According to RPBE on r2SCAN geometries, Zn$_{\mathrm{Si}}$ in TiSi$_{2}$ in #70 (remark: not checked against measurements) has a solution energy of Zn relative to bulk Zn and bulk Si of 1.06 eV.
According to RPBE on r2SCAN geometries, Pd$_{\mathrm{Cu}}$ in CuAl$_{2}$ in #140 (remark: not checked against measurements) has a solution energy of Pd relative to bulk Pd and bulk Cu of -1.11 eV.
At the HSE06 on r2SCAN geometries level, low-density a-SiO$_{2}$ with one extra Cu atom (q = 0, average of the lowest-energy sites of the cells) (remark: not checked against measurements; the glass is a bond-switching model) shows a solution energy relative to a free Cu atom of 0.27 eV.
At the optB86b-vdW on r2SCAN geometries level, Pt$_{\mathrm{N}}$ in TiN in #225 (chemical-potential range limited by precipitation of the pure elements or by vacancies forming spontaneously, without other compounds as competing phases) (remark: not checked against measurements) shows a Pt impurity formation energy in the Ti-rich limit, referenced to bulk Pt of 4.01 eV and a Pt impurity formation energy in the N-rich limit, referenced to bulk Pt of 6.53 eV.
According to PBEsol on r2SCAN geometries, Sn interstitial in a-W$_{2}$C (largest interstitial voids as initial sites, relaxed, arithmetic mean over sites) (remark: not checked against measurements; a learned potential made the glass) has a solution energy with bulk tin as the reference state of 2.10 eV.
According to PBE0-D3(BJ) on r2SCAN+rVV10 geometries, one NO molecule in Si$_{4}$O$_{5}$N$_{2}$ (amorphous) (guest in the most stable position of one cell, its centre 2.6 Å from the nearest atom of the empty glass, nearest guest–host pair N–O at 2.75 Å) (remark: not checked against measurements; a learned potential made the glass; the search can miss sites where the gas takes an electron or reacts) has an incorporation energy relative to the isolated gas species (negative if bound) of -0.21 eV.
At the r2SCAN+rVV10 on r2SCAN geometries level, Ru interstitial in a-GeSe$_{2}$ (charge state +1, E$_{F}$ at midgap, averaged over the lowest-energy site of each cell) (remark: not checked against measurements; a learned potential made the glass; the guest binds to a flaw of the glass in some cells; an electronic state is unsure) shows a solution energy with bulk ruthenium as the reference state of 0.08 eV and a solution energy relative to a free Ru atom of -6.59 eV.
At the PBEsol on rescaled r2SCAN geometries level, interstitial N in RuAl in Pm-3m (most stable site, N next to 2 Al and 4 Ru, N taken from N2 gas) (remark: not checked against measurements) shows a dissolution energy neglecting zero-point vibrations of 0.39 eV and a solution energy E$_{sol}$ with r²SCAN ZPE of 0.42 eV.
According to r²SCAN, Co$_{\mathrm{Si}}$ in Ti$_{5}$Si$_{3}$ in #193 (chemical-potential range limited by precipitation of the pure elements or by vacancies forming spontaneously, without other compounds as competing phases) (remark: not checked against measurements) has a Co impurity formation energy in the Ti-rich limit, referenced to bulk Co of 0.04 eV and a Co impurity formation energy in the Si-rich limit, referenced to bulk Co of 2.22 eV.
According to r²SCAN, Bi interstitial in a-Ta$_{36}$Si$_{14}$N$_{50}$ (largest interstitial voids as initial sites, relaxed, arithmetic mean over sites) (remark: not checked against measurements; a learned potential made the glass; the glass settled further at some sites) has a solution energy with bulk bismuth as the reference state of 2.43 eV.
At the r²SCAN level, an extra Rh atom in amorphous Ni50Ta50 (relaxed from the largest voids, mean over sites) (remark: not checked against measurements; a learned potential made the glass) shows a solution energy with bulk rhodium as the reference state of -0.55 eV.
According to PBE0-D3(BJ) on r2SCAN+rVV10 geometries, one H2 molecule in Si$_{27}$C$_{18}$O$_{45}$H$_{54}$ supercell representing low-k OSG (SiCOH) with 2 terminal methyls per 3 Si (most favorable site in one cell, center to nearest glass atom 2.83 Å before insertion, shortest contact after insertion 2.81 Å for H–H) (remark: not checked against measurements; the glass is a bond-switching model) has an incorporation energy relative to the isolated gas species (negative if bound) of -0.17 eV.
At the r²SCAN level, cadmium interstitial in hydrogenated SiCN glass, 39 at.% hydrogen (charge state +2, E$_{F}$ at midgap, averaged over the lowest-energy site of each cell) (remark: not checked against measurements; the glass is a bond-switching model; the glass settled further in some cells) shows a solution energy with bulk cadmium as the reference state of 3.56 eV and a solution energy relative to a free Cd atom of 2.49 eV.
At the r2SCAN+rVV10 level, one CH4 molecule in amorphous Si$_{44}$N$_{62}$H$_{26}$ (a model of SiN:H at 20 at.% H concentration) (most favorable site in one cell, center to nearest glass atom 2.09 Å before insertion, shortest contact after insertion 1.94 Å for H–H) (remark: not checked against measurements; the glass is a bond-switching model) shows an incorporation energy relative to the isolated gas species (negative if bound) of 0.39 eV and a solution-energy zero-point correction ΔE$_{ZPE}$ of 0.13 eV.
At the PBE0-D3(BJ) on r2SCAN+rVV10 geometries level, one CH4 molecule in a-C:H with a hydrogen content of 36 at.% (simulation cell C$_{96}$H$_{54}$) (most favorable site in one cell, center to nearest glass atom 2.8 Å before insertion, shortest contact after insertion 2.33 Å for H–H) (remark: not checked against measurements; the glass is a bond-switching model) shows an incorporation energy relative to the isolated gas species (negative if bound) of -0.41 eV.
According to r2SCAN+rVV10 on rescaled r2SCAN geometries, interstitial S in W in Im-3m (most stable site, S next to 6 W, S taken from H2S with release of H2) (remark: not checked against measurements) has a dissolution energy neglecting zero-point vibrations of 6.21 eV and a solution energy E$_{sol}$ with r²SCAN ZPE of 6.16 eV.